CrB-type HfAl(111) surface / DFT (PBEsol) / workfunction: 4.31 eV
Ba$_5$Nb$_2$O$_9$(O$_2$) (space group C2/c) / HSE06 hybrid DFT / heat of formation: -2.79 eV atom⁻¹
NbW4 (space group R-3m), (11-20) surface / the study of adsorption in HSE06 (starting from r²SCAN's structures) / adsorption energy E$_{ads}$ of CO calculated with the HSE06 hybrid functional: -2.188 eV
CsTbZnSe$_3$ (space group Cmcm), atoms: as cut / G0W0@r²SCAN (remark: 4f levels left out) / calculated G₀W₀ quasiparticle band gap: 3.79 eV
Nd4C2O (space group R-3m) / r²SCAN+D4 / D$_{calc}$: 6.85 g/cc / E$_{hull}$ (compound itself excluded from the hull): -13 meV atom⁻¹ / density of states at the Fermi energy: 0.35 per eV per atom
Pd16S7 (space group I-43m), (111) surface / RPBE / DFT (RPBE) adsorption energy for O*: 1.48 eV / DFT (RPBE) adsorption energy for C*: 3.12 eV / ΔE_C* − ΔE_O* (RPBE): 1.637 eV
orthorhombic perovskite strontium hafnium oxide (space group Pnma), Be at an interstitial site (Be$_{i}$) / r2SCAN meta-GGA / lattice volume expansion due to a single beryllium interstitial: 11.1 Å³ / change in total magnetic moment of the cell on adding one Be atom: 0.00 μB
Sc$_2$OsRh (space group Fm-3m) / r2SCAN meta-GGA / D$_{calc}$: 9.67 g/cc / E$_{hull}$ (compound itself excluded from the hull): 22 meV atom⁻¹ / cohesive energy: 6.15 eV atom⁻¹ / density of states at the Fermi energy: 0.48 per eV per atom
RhIn$_3$ (space group P4$_2$/mnm) / r2SCAN meta-GGA / magnetization M: 0.00 μ_B/atom
Pd$_2$Tl (space group Pnma) / r2SCAN meta-GGA / volume: 17.4 Å³/atom
TiV3N4 (space group Pm-3m) / r2SCAN meta-GGA / magnetization M: 0.00 μ_B/atom
Cs$_2$Ag$_2$TiS$_4$ (space group P4$_2$/mcm) / DD-r²SCANH with spin-orbit coupling / DD-r2SCANH minimum direct gap minus fundamental gap: 0.52 eV
Sr$_2$CuF$_6$(100) surface (space group Cmce) / r²SCAN+U+rVV10 / ionization potential (IP): 7.95 eV
Ba16CdMn7I48 (space group P-1) / r²SCAN+U+rVV10 / modulus of rigidity (G): 9 GPa / Young's modulus E: 24 GPa
ThTcBr(0001) surface (space group R-3m) / r²SCAN+rVV10 / workfunction: 4.18 eV
Nb$_5$Cu$_4$Si$_4$ (space group I4/m) / DFT-LDA / heat of formation: -0.55 eV atom⁻¹